Computed values

Compound & System & Method & Remark & Result \\
\hline
clean strained-Si (001) surface (2×1, −1.5% in-plane strain) & reaction As (adatom) + Si (top layer) → As (top layer) + Si (adatom) (an adatom's exchange into the top layer), 2.29 nm² surface cell & RPBE//r2SCAN+rVV10 & not checked against measurements & reaction energy (ΔE$_{rxn}$) -0.02 eV; best-site reaction energy to the product, among the sites sampled -0.34 eV \\
polarite (BiPbPd$_2$) & crystal structure from r2SCAN, cell edges b, a, c in order of increasing length & LAK + Boltzmann transport with a constant mean free path & the same calculation in r2SCAN missed its lab check & apparent Hall density at T = 295 K based on the magnitude of the average R$_H$ 6.94 ×10²² cm⁻³; Hall mobility per nm of mean free path at 295 K 0.427 cm²/(V s) \\
B19 Mg$_{0.5}$Cd$_{0.5}$ & crystal structure from r2SCAN, cell edges b, a, c in order of increasing length & PBEsol + Boltzmann transport with a constant mean free path & not checked against measurements & transverse orbital magnetoresistance Δρ/ρ at Bλ = 100 T nm (averaged over three axes) 3.6 %; transverse orbital magnetoresistance Δρ/ρ at Bλ = 1000 T nm (averaged over three axes) 80 %; longitudinal orbital magnetoresistance Δρ/ρ at Bℓ = 100 T nm, averaged over three axes 1.7 %; longitudinal orbital magnetoresistance Δρ/ρ at Bℓ = 1000 T nm, averaged over three axes 35 % \\
gas-phase dissociation InMe2(SiMe3)⁺ → InMe(SiMe3)⁺ + CH3 & - & ωB97M-V//ωB97X-D3(BJ) & not checked against measurements & energy of dissociation at 0 K 0.78 eV \\
CH$_2$C(CH$_2$)O/Pt(111) & - & rev-vdW-DF2 & - & shortest C–Pt bond length between adsorbate and surface 2.11 Å; shortest O–Pt bond length between adsorbate and surface 2.12 Å; longest intra-adsorbate C-H bond length 1.10 Å; d$_{max}$(C-C) within the adsorbate 1.47 Å; C-O bond length of the adsorbed species 1.30 Å \\
In-Ga-Zn oxide (amorphous, 1:2:1 metal atomic ratio) & O atom (bonded to 2 Ga and 1 Zn at 1.91 to 1.92 Å), pristine, quenched model 1 & LAK on r2SCAN geometries & such values missed their lab check; a learned potential made the glass & ¹⁷O quadrupole coupling constant (C_Q) 2.82 MHz \\
the reaction TiI4* + AlCl3* → AlCl3I* + TiI3* on Al-terminated γ-TiAl(110) & - & RPBE//rev-vdW-DF2 & this method puts whole depositions too far uphill; may include the slab's own magnetism; an adsorbed state has a lower form, perhaps behind a barrier & surface reaction energy ΔE, each adsorbate in its own cell -0.58 eV \\
monoclinic HfO$_2$ & Si at the Hf position neighboring a native O interstitial (Si$_{\mathrm{Hf}}$–O$_{\mathrm{i}}$), charge -2, on the O site with 3 Hf at 2.04 to 2.14 Å, atom: Hf with 8 O at 2.04 to 2.34 Å, 1.9 Å from the defect & PBEsol ΔSCF on r2SCAN geometries & such values missed their lab check, which had only other elements; the frozen core may make Hf's shifts 10 to 20% too large & Hf 4f binding energy shift with respect to the pristine bulk -0.50 eV \\
reaction Ni(CH$_3$N(CH$_2$)CH$_2$CH$_2$N(CH$_3$)CH$_3$)* → Ni* + CH$_3$N(CH$_2$)CH$_2$CH$_2$N(CH$_3$)CH$_3$* on Al/Ni-terminated NiAl(110) & - & harmonic transition-state theory on RPBE//rev-vdW-DF2 & the saddle has no imaginary mode on a rigid slab; DFT didn't follow the whole path & 200 °C forward rate constant, log10(k/s⁻¹) 1.1; 300 °C forward rate constant, log10(k/s⁻¹) 3.1; 400 °C forward rate constant, log10(k/s⁻¹) 4.5; lg(k$_{rev}$/s⁻¹) at 300 °C, site-normalised, unit coverages 10.1 \\
substrate-free SnO$_2$ film (tetragonal rutile, P42/mnm) with (100) orientation and 6 layers of cations & 2×1 surface unit cell, area 30 Å², HF adsorbed on both sides, 2 on each & r2SCAN+rVV10 & not checked against measurements; sensitive to the arrangement of H & abs. face-to-face vacuum-level offset 0.00 eV; ionization energy shift with respect to the bare film (referenced to the bulk band edge, average of both faces) 0.08 eV \\
cluster of 5 Ru atoms on pristine, unpassivated wurtzite ZnO(10$\bar{1}$0) & lowest total energy among the structures sampled, no cluster-surface reaction & PBEsol & the same calculation in r2SCAN+rVV10 missed its lab check; rests on an intact structure that is metastable against reacting with the surface & binding energy per atom relative to isolated adatoms (positive = bound) 2.67 eV; dissociation energy for loss of one atom as an isolated adatom 3.89 eV; dissociation energy into adsorbed 3-atom and 2-atom clusters 4.11 eV \\
monoclinic P21/c ZrO$_2$ with 6.25% Sc substitution on the cation sublattice and, on the O sublattice, 1.56% charge-compensating plus 3.12% uncompensated vacancies & fully relaxed, single Zr$_{30}$Sc$_2$O$_{61}$ SQS & LDA & not checked against measurements; the gap is narrow, which makes responses unsure & direction-averaged clamped-strain static permittivity 20.0; ⟨ε$_∞$⟩ 6.17; ε$_{min}$^S (static, smallest principal value) 16.8; median principal value of the static relative permittivity tensor, constant strain 20.8; largest principal static dielectric constant at fixed strain 22.5 \\
polar orthorhombic (Pca21) Hf0.5Zr0.5O2 with La on 3.12% of the cation sites, Gd on 3.12% of the cation sites and compensating vacancies on 1.56% of the O sites & stress-free, one quasi-random Hf15Zr15LaGdO63 cell, single domain, axis 1 the long one and 3 along the polarization as counted from fluorite & LDA & not checked against measurements & stiffness tensor element c$_{44}$ 86 GPa; stiffness tensor element c$_{55}$ 88 GPa; stiffness tensor element c$_{66}$ 120 GPa \\
van der Waals stack of 5 WSe$_2$ sheets in the order AbA, CaC, AcA, CaC, AbA & stacking sequence read from the bottom up, capital letters denote anions & HSE06 on r2SCAN+rVV10 geometries & not checked against measurements & ΔV (electrostatic potential averaged over atomic sites, layer 2 − layer 1, counted from the bottom) 51.4 mV; ΔV (electrostatic potential averaged over atomic sites, layer 3 − layer 2, counted from the bottom) 0.5 mV; ΔV (electrostatic potential averaged over atomic sites, layer 4 − layer 3, counted from the bottom) -0.5 mV; ΔV (electrostatic potential averaged over atomic sites, layer 5 − layer 4, counted from the bottom) -51.4 mV \\
the gas-phase dissociative electron attachment e⁻ + HCOOH → O2CH⁻ + H & parent molecule: formic acid & ωB97M-V//ωB97X-D3(BJ) & not checked against measurements & thermochemical threshold E$_{th}$(0 K) 1.26 eV \\
In-Ga-Zn oxide (amorphous, 1:1:2 metal atomic ratio) & Zn atom (with a share of the trapped electrons; neighbours O at 1.95, 2.05 and 2.16 Å; nearest metal Ga at 2.39 Å; 3.61 Å from the defect) at an O vacancy holding one H (charge -1; as H on metal; the missing O was bonded to 1 Ga and 2 Zn; nearest metals Zn at 1.6 Å, Zn at 1.9 Å, Ga at 2.0 Å, Zn at 2.9 Å and Ga at 3.3 Å) & r²SCAN & a learned potential made the glass; it may ionize in a larger cell; metals trap two of the electrons, and in HSE06 such forms are almost never as stable as charge +1 & Δn$_s$ in the atomic sphere relative to the same atom without the defect 0.07 \\